Simulation summary

[PBEsol] AsBa₂HgSb (#11): bulk modulus B = 27 GPa
[r²SCAN] BeZnTe2 (R3m), +2.4% biaxial strain in the (0001) plane, other dimensions held: mean NN distance = 2.533 Å, minimum first-shell distance around Te = 2.459 Å, distance from tellurium to the furthest atom in its first coordination sphere = 2.656 Å